Relaxed structures from a DFT study of these cases:
- C on O's site with added H near the interface of amorphous HfO2 on amorphous In3GaZn2O8
- C on O's site near the interface of amorphous HfO2 on amorphous In3GaZn2O8

They can include metastable forms and reference structures, such as a clean host or a free molecule. Learned potentials proposed many of the starting structures, and made any amorphous part.

A periodic cell (CGa10Hf40In30O159Zn20, charge +1, net moment 1 μB), relaxed in r2SCAN:
260
Lattice="11 0 0 0 11 0 0 0 26.6804" pbc="T T T"
In 1.722 9.24 0.249
O 4.347 5.739 0.329
O 5.062 0.006 0.506
Ga 0.84 4.07 0.741
O 3.473 8.259 0.726
In 9.64 1.818 0.941
O 10.509 5.383 0.903
Zn 5.059 1.871 1.065
O 0.405 7.778 1.127
O 7.006 5.298 1.42
Zn 6.907 7.384 1.407
O 7.41 9.648 1.472
O 8.855 7.337 1.586
In 9.611 9.386 1.777
In 1.896 0.946 1.947
O 0.592 2.598 1.916
O 0.699 10.213 1.888
O 1.946 5.058 1.958
In 4.867 9.509 1.952
In 3.651 6.514 2.106
Zn 7.212 0.42 2.244
In 8.886 5.255 2.326
O 3.576 2.152 2.413
Zn 5.894 4.128 2.426
Ga 0.729 6.443 2.404
O 9.232 0.4 2.463
O 6.435 2.289 2.455
O 5.389 7.61 2.747
O 9.164 3.198 2.766
O 3.126 10.408 2.928
Zn 3.013 3.796 3.256
O 2.102 7.331 3.312
O 4.589 5.025 3.469
O 5.777 10.726 3.532
O 10.506 5.9 3.666
In 1.528 9.251 3.684
Zn 4.219 0.854 3.839
Zn 7.734 2.454 3.902
O 10.264 9.087 3.88
In 10.984 3.363 4.004
O 7.902 5.626 4.233
O 0.682 1.264 4.288
In 9.942 0.119 4.497
In 5.774 6.598 4.64
In 9.238 7.376 4.641
O 1.839 3.975 4.742
O 7.995 0.7 4.878
O 7.288 8.109 4.872
In 6.64 9.955 5.307
O 3.481 1.357 5.501
O 7.029 3.128 5.61
O 3.84 6.974 5.635
O 9.767 3.581 5.693
Ga 8.09 4.664 5.845
O 1.831 9.404 5.754
In 2.609 5.316 6.123
In 1.515 1.05 6.247
O 4.759 9.745 6.33
O 6.33 5.548 6.351
O 9.907 7.903 6.533
Ga 3.347 8.526 6.491
O 10.569 0.052 6.55
In 7.673 1.474 6.824
Zn 5.496 3.639 6.798
Ga 4.28 0.449 6.897
Zn 0.267 9.192 6.956
O 7.47 10.414 7.203
O 5.616 1.609 7.407
O 3.814 4.259 7.402
O 1.026 5.549 7.406
O 8.818 5.277 7.466
In 10.615 3.994 7.666
O 2.767 0.302 7.918
O 0.766 2.203 7.929
Ga 9.184 7.017 7.931
Zn 6.338 6.118 8.153
O 2.856 8.119 8.217
O 8.887 2.24 8.261
In 10.245 0.591 8.648
O 7.579 7.535 8.741
O 6.316 4.101 8.752
O 0.471 9.767 8.847
Zn 1.51 6.697 8.919
In 7.085 9.59 9.056
Zn 5.393 1.435 9.33
Zn 2.102 1.954 9.298
O 10.465 7.05 9.266
In 4.301 4.518 9.444
In 2.562 9.765 9.524
O 5.219 10.518 9.589
In 8.064 3.586 9.73
O 9.028 10.051 9.737
O 3.92 2.526 9.846
O 10.101 4.317 9.761
O 5.276 6.478 9.803
O 2.64 5.57 10.184
Ga 10.537 8.76 10.216
O 7.001 1.73 10.549
O 10.297 1.197 10.639
O 1.531 7.943 10.647
O 2.358 0.499 10.661
Ga 9.856 5.932 10.807
In 7.015 7.057 11.074
In 3.691 7.188 11.063
O 8.018 5.252 11.16
O 6.741 9.111 11.22
O 1.46 2.932 11.261
O 9.214 7.669 11.338
O 3.629 9.205 11.482
Ga 5.216 10.104 11.486
C 6.561 1.773 11.814
In 10.362 3.002 11.781
In 8.993 10.982 11.751
Zn 0.892 0.45 11.866
In 3.386 2.043 11.875
O 0.042 9.676 11.858
O 5.377 1.081 12.073
In 1.952 4.793 12.079
O 3.981 4.085 12.152
O 10.982 5.557 12.231
O 5.325 6.798 12.501
O 7.476 1.42 12.748
In 1.312 8.266 12.773
Zn 8.204 4.036 12.893
O 10.759 1.294 13.227
Ga 5.029 5.112 13.222
O 2.586 6.577 13.201
In 9.105 8.721 13.231
O 2.578 1.004 13.512
O 5.284 10.027 13.582
O 6.468 4.117 13.749
O 7.638 7.463 13.942
Zn 5.864 8.126 13.921
O 1.113 3.899 13.965
O 10.715 7.598 14.018
Zn 3.351 10.393 14.311
Hf 6.301 0.592 14.367
Hf 10.972 5.63 14.412
O 9.186 4.651 14.482
O 2.293 8.77 14.624
Hf 1.133 2.015 14.708
Zn 9.853 0.518 14.86
O 4.365 5.317 14.978
O 5.051 1.967 15.078
O 8.069 0.237 15.291
Hf 3.159 6.998 15.316
Zn 8.247 6.641 15.531
O 0.583 10.928 15.454
O 4.907 8.062 15.604
O 10.374 2.349 15.678
Hf 5.8 3.916 15.733
O 1.504 5.925 15.834
O 2.428 2.373 16.237
O 7.461 2.69 16.238
O 9.994 5.968 16.317
O 3.171 10.713 16.277
O 5.873 10.861 16.261
Hf 9.225 3.83 16.428
O 6.943 5.402 16.404
Hf 1.438 9.7 16.723
Hf 4.311 1.229 16.913
O 7.637 7.943 16.994
Hf 5.808 8.937 17.193
Hf 7.772 0.863 17.294
O 4.712 3.4 17.346
O 2.553 7.84 17.276
O 10.837 8.297 17.384
O 0.1 4.073 17.58
O 9.483 10.67 17.61
Hf 0.633 6.411 17.659
Hf 1.97 3.306 17.924
O 8.575 4.587 18.211
O 9.184 2.042 18.253
Hf 9.05 8.787 18.293
O 5.968 1.286 18.358
Hf 7.063 6.012 18.357
O 5.312 7.395 18.397
O 4.492 9.911 18.524
O 7.231 10.015 18.504
O 1.311 10.657 18.492
O 3.351 1.903 18.696
O 2.166 5.168 18.707
O 0.864 2.111 19.12
Hf 10.464 0.542 19.228
Hf 10.014 3.652 19.435
O 5.956 4.854 19.388
Hf 3.601 8.146 19.372
Hf 5.248 3.018 19.462
O 10.665 5.856 19.489
O 8.347 7.183 19.463
O 1.485 7.709 19.725
O 10.006 9.482 19.965
Hf 5.903 10.703 20.036
Hf 2.495 0.665 20.105
O 6.822 2.47 20.534
Hf 1.515 5.766 20.635
O 3.619 6.569 20.639
O 4.516 1.032 20.732
O 9.809 1.922 20.701
O 8.704 4.502 20.73
O 2.716 9.696 20.734
O 5.083 9.031 20.905
O 0.625 0.171 21.003
O 0.473 3.977 21.025
O 4.26 3.685 21.139
Hf 9.289 6.345 21.132
Hf 0.696 9.063 21.183
O 7.342 10.662 21.373
O 2.287 1.914 21.722
O 0.096 6.972 21.867
Hf 7.493 3.497 22.025
Hf 0.3 2.132 22.082
O 8.026 7.608 22.081
Hf 4.39 5.49 22.208
O 6.402 5.205 22.392
O 2.253 5.629 22.527
Hf 3.901 9.127 22.587
Hf 4.149 2.147 22.651
Hf 8.203 9.523 22.657
O 1.954 8.555 22.814
O 10.218 9.391 22.782
O 4.197 0.024 23.11
O 8.851 5.353 23.08
O 6.189 2.359 23.265
O 8.913 2.599 23.279
O 4.787 7.36 23.271
O 4.032 4.052 23.622
O 0.602 0.663 23.716
O 0.443 3.245 23.809
Hf 7.259 6.585 23.803
Hf 1.353 6.858 23.823
O 8.616 10.91 24.248
O 7.268 8.644 24.257
Hf 9.733 4.196 24.541
O 3.214 1.827 24.551
Hf 7.529 1.696 24.681
Hf 10.508 10.239 24.681
O 6.136 0.18 24.918
O 10.931 5.9 24.897
O 3.733 9.191 24.857
O 5.76 5.792 24.999
O 2.8 6.294 25.052
O 0.581 8.49 25.234
Hf 4.128 0.111 25.252
Hf 1.179 1.886 25.258
O 8.052 3.503 25.489
O 8.405 6.267 25.492
Hf 3.861 4.311 25.594
Hf 4.485 7.375 25.588
Hf 7.283 9.882 26.069
O 10.847 0.556 26.191
O 10.608 3.114 26.196
O 9.289 9.141 26.213
O 5.298 3.146 26.342
O 2.178 3.491 26.284
Zn 6.765 4.679 26.297
Hf 10.035 7.104 26.349
O 2.386 0.302 26.499
O 7.934 0.952 26.64
O 6.039 8.287 26.551

A periodic cell (CGa10Hf40In30O159Zn20, charge +2), relaxed in r2SCAN:
260
Lattice="11 0 0 0 11 0 0 0 26.6804" pbc="T T T"
O 4.396 5.748 0.344
In 1.75 9.247 0.252
O 5.075 0.019 0.525
Ga 0.869 4.075 0.731
O 3.499 8.271 0.748
In 9.662 1.825 0.923
O 10.541 5.39 0.907
Zn 5.063 1.879 1.082
O 0.437 7.784 1.136
O 7.03 5.311 1.422
Zn 6.936 7.4 1.419
O 7.435 9.654 1.482
O 8.886 7.349 1.616
In 9.651 9.396 1.772
O 0.628 2.609 1.916
O 0.741 10.21 1.907
In 1.925 0.948 1.966
O 1.98 5.066 1.954
In 4.885 9.526 1.968
In 3.674 6.529 2.105
Zn 7.234 0.432 2.232
In 8.911 5.256 2.314
O 9.267 0.408 2.445
O 6.453 2.301 2.449
Zn 5.91 4.144 2.424
Ga 0.76 6.447 2.404
O 3.6 2.153 2.465
O 9.193 3.202 2.747
O 5.408 7.628 2.76
O 3.154 10.416 2.98
Zn 3.038 3.819 3.261
O 2.129 7.316 3.355
O 4.611 5.047 3.485
O 5.799 10.734 3.555
O 10.538 5.896 3.657
In 1.567 9.242 3.711
Zn 4.246 0.863 3.89
Zn 7.761 2.469 3.875
O 10.311 9.107 3.893
In 0.024 3.386 3.963
O 7.929 5.648 4.221
O 0.731 1.279 4.281
In 9.977 0.147 4.467
In 5.79 6.629 4.633
In 9.264 7.391 4.591
O 8.035 0.723 4.844
O 1.86 4.001 4.753
O 7.323 8.122 4.867
In 6.66 9.96 5.307
O 3.572 1.286 5.606
O 7.043 3.15 5.579
O 9.811 3.671 5.644
O 3.865 7.03 5.729
Ga 8.101 4.678 5.817
O 1.872 9.458 5.813
In 2.593 5.387 6.1
In 1.592 0.973 6.205
O 6.34 5.564 6.323
O 10.62 0.051 6.532
O 10.013 7.815 6.491
O 4.84 9.731 6.51
Ga 3.369 8.573 6.603
Zn 5.46 3.668 6.735
In 7.665 1.48 6.779
Zn 0.25 9.196 6.955
Ga 4.388 0.451 7.064
O 7.526 10.43 7.163
O 3.741 4.231 7.357
O 1.03 5.615 7.434
O 5.665 1.693 7.464
O 8.822 5.223 7.517
In 10.72 3.993 7.566
O 0.855 2.207 7.893
Ga 9.207 7.012 7.887
O 2.809 0.276 8.009
O 8.99 2.318 8.091
Zn 6.272 6.215 8.105
O 2.824 8.193 8.338
O 7.586 7.584 8.513
In 10.266 0.676 8.577
O 6.209 4.149 8.636
O 0.316 9.799 8.911
Zn 1.42 6.78 8.979
In 6.995 9.541 8.979
Zn 2.32 1.916 9.123
In 8.126 3.875 9.308
O 10.407 7.164 9.322
In 4.221 4.569 9.381
Zn 5.721 1.798 9.462
In 2.374 9.876 9.642
O 5.545 10.896 9.662
O 10.141 4.393 9.751
O 5.298 6.44 9.802
O 8.837 10.273 9.763
O 3.96 2.561 9.915
O 2.635 5.676 10.175
Ga 10.163 8.92 10.221
O 10.263 1.329 10.575
O 7.278 2.363 10.559
O 2.123 0.73 10.727
Ga 9.748 5.996 10.829
In 3.735 7.433 10.808
O 1.617 8.046 10.771
O 6.452 8.885 10.989
O 7.944 5.178 11.079
O 8.976 7.707 11.277
O 3.695 9.463 11.291
In 8.42 0.748 11.351
In 6.876 6.936 11.369
In 10.864 3.117 11.461
Ga 5.34 10.275 11.492
Zn 0.644 0.344 11.873
O 10.732 9.609 11.93
In 3.631 1.869 11.955
In 1.89 4.742 11.97
Zn 6.943 3.513 12.091
O 3.868 3.993 12.174
O 10.909 5.761 12.217
O 5.559 1.029 12.278
O 4.976 6.82 12.532
In 1.185 8.198 12.814
O 7.883 10.54 12.906
C 9.245 3.217 13.049
O 8.298 2.308 13.102
In 9.027 8.781 13.123
O 10.84 1.305 13.277
Ga 4.662 5.163 13.312
O 2.226 6.39 13.432
O 2.632 1.011 13.554
O 6.253 4.285 13.635
O 5.189 9.937 13.621
O 7.485 7.48 13.715
Zn 5.681 8.104 13.931
O 1.131 3.904 14.019
O 9.336 4.029 14.019
O 10.553 7.693 14.067
Hf 6.414 0.44 14.247
Hf 0.046 5.651 14.33
Zn 3.354 10.366 14.319
O 2.27 8.74 14.603
Hf 1.196 2.02 14.701
Zn 9.869 0.586 14.86
O 5.174 1.924 15.039
O 4.205 5.263 15.095
O 8.135 0.219 15.39
Zn 8.027 6.679 15.384
Hf 3.058 6.97 15.387
O 0.574 10.892 15.462
Hf 5.791 3.858 15.686
O 4.85 7.978 15.659
O 10.478 2.323 15.768
O 9.659 5.681 15.791
O 1.343 6.003 15.944
O 2.499 2.365 16.235
O 5.883 10.793 16.189
O 7.478 2.707 16.255
O 3.164 10.681 16.296
Hf 9.244 3.752 16.441
O 6.858 5.409 16.356
Hf 1.428 9.712 16.725
Hf 4.35 1.216 16.845
O 7.646 7.939 16.923
Hf 5.799 8.924 17.178
Hf 7.782 0.846 17.3
O 4.759 3.365 17.317
O 2.55 7.807 17.331
O 10.804 8.201 17.389
O 0.122 4.17 17.595
O 9.493 10.656 17.666
Hf 1.97 3.295 17.907
Hf 0.81 6.487 17.86
O 9.205 2.069 18.231
O 8.623 4.624 18.169
O 5.957 1.245 18.327
Hf 7.062 5.982 18.318
Hf 9.039 8.757 18.297
O 5.346 7.376 18.423
O 4.508 9.877 18.53
O 7.229 9.983 18.493
O 1.302 10.648 18.499
O 3.361 1.896 18.68
O 2.244 5.118 18.784
O 0.856 2.118 19.093
Hf 10.473 0.537 19.238
Hf 5.246 2.985 19.442
Hf 10.041 3.664 19.43
O 5.99 4.803 19.361
O 8.344 7.155 19.443
Hf 3.674 8.122 19.424
O 10.698 5.853 19.546
O 1.525 7.643 19.71
O 10.033 9.421 19.97
Hf 5.918 10.691 20.026
Hf 2.513 0.651 20.091
O 6.83 2.412 20.502
O 4.522 1.01 20.722
O 9.819 1.922 20.697
O 8.715 4.498 20.72
Hf 1.551 5.711 20.723
O 3.646 6.556 20.709
O 2.721 9.676 20.732
O 5.096 9.016 20.912
O 0.634 0.157 21.003
O 0.496 3.951 21.042
Hf 9.304 6.342 21.136
O 4.305 3.673 21.156
Hf 0.71 9.046 21.19
O 7.363 10.64 21.358
O 2.302 1.899 21.71
O 0.133 6.953 21.89
Hf 7.503 3.453 21.985
Hf 0.311 2.105 22.088
O 8.037 7.607 22.075
Hf 4.44 5.465 22.251
O 6.448 5.183 22.394
Hf 4.163 2.126 22.649
O 2.284 5.596 22.593
Hf 3.918 9.115 22.603
Hf 8.226 9.517 22.655
O 1.976 8.544 22.824
O 10.244 9.383 22.783
O 4.228 0.008 23.114
O 8.902 5.375 23.08
O 6.21 2.334 23.25
O 8.926 2.597 23.262
O 4.82 7.36 23.295
O 4.068 4.024 23.647
O 0.625 0.65 23.719
O 0.461 3.228 23.809
Hf 7.296 6.579 23.807
Hf 1.38 6.859 23.855
O 8.64 10.908 24.246
O 7.307 8.636 24.264
O 3.224 1.801 24.545
Hf 9.756 4.191 24.529
Hf 7.548 1.692 24.674
Hf 10.529 10.233 24.683
O 6.158 0.173 24.929
O 10.96 5.89 24.916
O 3.745 9.188 24.872
O 5.787 5.785 24.997
O 2.828 6.298 25.089
O 0.603 8.485 25.245
Hf 4.152 0.106 25.262
Hf 1.205 1.88 25.259
O 8.078 3.497 25.483
O 8.432 6.264 25.505
Hf 3.89 4.321 25.612
Hf 4.522 7.377 25.595
Hf 7.314 9.881 26.073
O 10.873 0.551 26.193
O 10.636 3.12 26.196
O 9.317 9.14 26.224
O 2.209 3.483 26.287
Zn 6.797 4.677 26.299
O 5.319 3.15 26.361
Hf 10.063 7.1 26.356
O 2.412 0.307 26.519
O 7.957 0.95 26.637
O 6.067 8.293 26.56

A periodic cell (CGa10Hf40In30O159Zn20, charge +3, net moment 1 μB), relaxed in r2SCAN:
260
Lattice="11 0 0 0 11 0 0 0 26.6804" pbc="T T T"
O 4.399 5.732 0.348
In 1.754 9.235 0.252
O 5.086 0.003 0.52
Ga 0.872 4.069 0.728
O 3.501 8.254 0.751
In 9.667 1.818 0.923
O 10.537 5.375 0.906
Zn 5.066 1.871 1.06
O 0.447 7.765 1.135
O 7.028 5.303 1.432
Zn 6.945 7.396 1.433
O 7.442 9.633 1.482
O 8.895 7.335 1.64
In 9.656 9.384 1.773
O 0.623 2.605 1.914
O 0.742 10.191 1.906
In 1.913 0.934 1.96
O 1.985 5.055 1.952
In 4.888 9.505 1.959
In 3.683 6.515 2.112
Zn 7.236 0.427 2.189
In 8.911 5.233 2.314
O 9.267 0.395 2.442
O 3.592 2.145 2.426
Zn 5.909 4.13 2.425
Ga 0.767 6.433 2.406
O 6.427 2.281 2.467
O 9.181 3.179 2.758
O 5.413 7.612 2.777
O 3.157 10.405 2.97
Zn 3.033 3.8 3.239
O 2.135 7.295 3.369
O 4.611 5.027 3.5
O 5.81 10.718 3.535
O 10.551 5.856 3.657
In 1.582 9.227 3.713
Zn 4.272 0.869 3.826
Zn 7.748 2.43 3.882
O 10.327 9.09 3.901
In 0.015 3.38 3.958
O 7.947 5.608 4.239
O 0.731 1.257 4.252
In 9.98 0.13 4.456
In 5.814 6.587 4.642
In 9.282 7.362 4.581
O 1.868 3.946 4.748
O 8.04 0.688 4.856
O 7.342 8.082 4.872
In 6.67 9.924 5.268
O 3.571 1.294 5.54
O 7.06 3.102 5.604
O 9.834 3.64 5.67
Ga 8.127 4.631 5.832
O 3.889 6.982 5.762
O 1.899 9.434 5.828
In 2.618 5.334 6.072
In 1.597 0.987 6.161
O 6.365 5.515 6.339
O 10.636 0.061 6.534
O 10.063 7.79 6.476
O 4.844 9.698 6.485
Ga 3.387 8.533 6.612
Zn 5.475 3.628 6.73
In 7.69 1.427 6.799
Ga 4.387 0.432 6.949
Zn 0.253 9.21 6.93
O 7.493 10.373 7.144
O 3.728 4.139 7.352
O 1.068 5.605 7.417
O 5.671 1.602 7.475
O 8.865 5.19 7.545
In 10.751 3.986 7.589
O 0.887 2.203 7.862
Ga 9.281 6.98 7.873
O 2.871 0.297 7.992
O 8.973 2.282 8.134
Zn 6.327 6.153 8.122
O 2.919 8.195 8.395
O 7.65 7.52 8.476
In 10.341 0.712 8.596
O 6.212 4.033 8.626
Zn 1.508 6.774 8.935
O 0.39 9.807 8.897
Zn 2.397 1.968 9.03
In 7.087 9.451 8.951
In 8.159 3.896 9.341
O 10.509 7.167 9.315
Zn 5.793 1.909 9.419
In 4.206 4.562 9.358
In 2.376 9.956 9.631
O 8.947 10.192 9.654
O 10.249 4.331 9.794
O 5.312 6.333 9.784
O 4.001 2.543 9.936
O 6.312 0.111 10.031
O 2.634 5.692 10.18
Ga 10.238 8.926 10.21
O 10.146 1.389 10.606
O 2.003 0.856 10.669
O 7.303 2.505 10.651
In 3.907 7.61 10.676
Ga 9.788 6.045 10.76
O 6.223 8.686 10.822
O 8.065 5.309 10.917
O 1.793 8.125 10.863
In 8.226 0.663 11.085
O 3.846 9.737 11.106
O 9.03 7.774 11.257
In 6.905 6.87 11.449
Ga 5.542 10.296 11.6
In 10.431 3.177 11.739
Zn 0.529 0.434 11.818
In 3.517 1.815 11.927
O 10.774 9.645 11.93
In 1.848 4.879 11.959
Zn 6.429 3.033 12.244
O 3.709 3.956 12.243
O 10.817 5.554 12.208
O 5.502 1.212 12.383
O 4.917 6.847 12.526
O 7.725 10.489 12.726
In 1.248 8.319 12.854
In 9.027 8.834 13.083
O 10.784 1.397 13.259
C 8.844 3.152 13.272
Ga 4.569 5.187 13.299
O 7.989 2.176 13.378
O 2.57 0.978 13.549
O 2.125 6.42 13.493
O 6.145 4.293 13.587
O 5.23 9.996 13.571
O 7.485 7.496 13.672
O 1.012 3.881 13.857
Zn 5.673 8.129 13.917
O 10.556 7.679 13.979
O 9.011 3.996 14.191
Hf 6.473 0.536 14.28
Hf 0.076 5.708 14.371
Zn 3.406 10.413 14.35
O 2.299 8.787 14.627
Hf 1.185 2.025 14.707
Zn 9.875 0.624 14.874
O 5.149 1.953 15.052
O 4.196 5.311 15.108
O 8.169 0.134 15.365
Zn 8.043 6.698 15.364
Hf 3.062 7.008 15.426
O 0.592 10.94 15.434
O 4.855 8.032 15.638
Hf 5.772 3.88 15.676
O 10.469 2.364 15.764
O 9.692 5.716 15.811
O 1.367 5.972 15.966
O 2.485 2.44 16.21
O 5.901 10.835 16.182
O 7.446 2.659 16.264
O 6.916 5.382 16.328
O 3.163 10.727 16.304
Hf 9.197 3.768 16.462
Hf 1.425 9.745 16.732
Hf 4.363 1.249 16.864
O 7.647 7.94 16.908
Hf 5.807 8.948 17.181
Hf 7.785 0.838 17.301
O 4.766 3.391 17.317
O 2.542 7.844 17.316
O 10.81 8.218 17.365
O 0.104 4.184 17.605
O 9.508 10.665 17.657
Hf 1.955 3.318 17.913
Hf 0.79 6.493 17.877
O 9.193 2.075 18.231
O 8.608 4.634 18.186
O 5.963 1.254 18.338
Hf 7.061 6.001 18.308
Hf 9.046 8.766 18.291
O 5.338 7.387 18.394
O 4.516 9.89 18.522
O 7.236 9.989 18.484
O 1.304 10.666 18.494
O 3.356 1.915 18.672
O 2.237 5.139 18.779
O 0.849 2.124 19.09
Hf 10.469 0.547 19.246
Hf 10.036 3.67 19.442
O 5.986 4.831 19.356
O 8.337 7.167 19.435
Hf 3.678 8.135 19.433
Hf 5.254 3.009 19.451
O 10.688 5.868 19.548
O 1.524 7.651 19.7
O 10.04 9.425 19.958
Hf 5.917 10.703 20.031
Hf 2.514 0.666 20.094
O 6.831 2.433 20.508
O 4.521 1.018 20.72
O 9.817 1.93 20.701
O 8.715 4.506 20.728
Hf 1.549 5.722 20.731
O 3.646 6.567 20.708
O 2.718 9.685 20.726
O 5.092 9.02 20.904
O 0.633 0.163 21.001
O 0.499 3.958 21.036
Hf 9.297 6.352 21.144
O 4.302 3.681 21.153
Hf 0.709 9.053 21.195
O 7.367 10.643 21.353
O 2.301 1.905 21.712
O 0.132 6.959 21.887
Hf 7.508 3.462 22
Hf 0.311 2.109 22.096
O 8.031 7.614 22.077
Hf 4.44 5.471 22.254
O 6.447 5.186 22.398
O 2.285 5.603 22.593
Hf 3.918 9.114 22.608
Hf 4.166 2.13 22.654
Hf 8.222 9.524 22.662
O 1.976 8.546 22.82
O 10.239 9.389 22.779
O 4.229 0.008 23.112
O 8.9 5.376 23.085
O 6.212 2.336 23.254
O 8.93 2.597 23.272
O 4.824 7.361 23.293
O 4.067 4.026 23.644
O 0.622 0.65 23.718
O 0.468 3.231 23.809
Hf 7.294 6.579 23.813
Hf 1.382 6.861 23.864
O 7.304 8.635 24.27
O 8.639 10.909 24.256
O 3.23 1.801 24.545
Hf 9.759 4.188 24.535
Hf 7.544 1.693 24.685
Hf 10.529 10.232 24.688
O 6.16 0.168 24.928
O 10.96 5.89 24.917
O 3.748 9.181 24.871
O 5.786 5.781 24.997
O 2.83 6.294 25.092
O 0.606 8.483 25.244
Hf 4.154 0.101 25.26
Hf 1.209 1.875 25.26
O 8.084 3.495 25.494
O 8.428 6.261 25.513
Hf 3.895 4.31 25.612
Hf 4.523 7.369 25.601
Hf 7.312 9.87 26.074
O 10.875 0.545 26.196
O 10.64 3.11 26.192
O 9.318 9.13 26.226
O 5.333 3.137 26.342
O 2.214 3.476 26.288
Zn 6.802 4.682 26.302
Hf 10.065 7.091 26.361
O 2.415 0.297 26.515
O 6.067 8.281 26.569
O 7.947 0.945 26.655
